We ran rev-vdW-DF2 on monoclinic Zr₄Se₃Te₅ (Pm) (using the Mo₄Se₃Te₅ cell parameters) (remark: doubtful) and found that its electronic DOS in a window of about ±0.4 eV centered on the Fermi energy is 0.841 states/eV per atom. When orthorhombic SnGeC₁₄ (Amm2) is calculated with HSE06@PBE, the calculated band-gap energy is 2.87 eV. We ran LAK on tetragonal ZnP₄ (P4₁2₁2) (uniaxial [100] strain of +2.4%) (remark: doubtful) and found that its hole effective mass (harmonic mean over directions) is 0.570 mₑ. When hexagonal Pt₃Ru₅ (P6̄m2) (-1% (0001) biaxial strain) is calculated with DFT (PBEsol), the cell volume per atom is 13.8 Å³ per atom.